{"formula": "orthorhombic CoMnTe", "sg": "Cmcm", "xc": "r2SCAN+rVV10", "calculated electronic band gap of a single layer [eV]": 0.00}
{"formula": "BiSb3Te6", "sg": "Cm", "xc": "HSE", "calculated electronic band gap of a single layer [eV]": 1.16}
{"formula": "monoclinic PtTe2F", "sg": "C2/m", "xc": "HSE", "calculated electronic band gap of a single layer [eV]": 0.95}
{"formula": "Pt3P2S8", "sg": "P-3m1", "xc": "HSE", "calculated electronic band gap of a single layer [eV]": 3.12}
{"formula": "rhombohedral CuAsCl", "sg": "R-3m", "xc": "HSE", "calculated electronic band gap of a single layer [eV]": 1.25}
{"formula": "CuClF", "sg": "Pmmn", "xc": "HSE", "calculated electronic band gap of a single layer [eV]": 3.40}
{"formula": "orthorhombic lead monoxide (PbO)", "sg": "Cmcm", "xc": "HSE", "calculated electronic band gap of a single layer [eV]": 3.28}
{"formula": "monoclinic AgSbCl6", "sg": "C2/m", "xc": "HSE", "calculated electronic band gap of a single layer [eV]": 2.22}
{"formula": "orthorhombic FeBrCl", "sg": "Cmc2_1", "xc": "HSE", "calculated electronic band gap of a single layer [eV]": 3.06}
{"formula": "trigonal Mg2ZnCl6", "sg": "P-31m", "xc": "HSE", "calculated electronic band gap of a single layer [eV]": 6.72}
{"formula": "tetragonal ferrous selenide (FeSe)", "sg": "P4/nmm", "xc": "r2SCAN+rVV10", "calculated electronic band gap of a single layer [eV]": 0.68}
{"formula": "triclinic CdAlCl4", "sg": "P-1", "xc": "HSE", "calculated electronic band gap of a single layer [eV]": 4.04}